Computed values

Si dangling bond (backed by two Si and one Ge) with N in place of the Si near the interface of SiO2 on Si0.5Ge0.5(001) strained to Si, d_int = 0.8 Å (in Si0.5Ge0.5, from interface #2) / TASK (remark: one site in one model; the same calculation in HSE06 missed its lab check) / thermodynamic charge transition level ε(-1/-2) referenced to the Si0.5Ge0.5 valence band maximum: 0.67 eV